DFT results

* ScInAlGaO6 (R3): PBEsol (remark: doubtful) directionally averaged hole effective mass (harmonic mean) 2.190 mₑ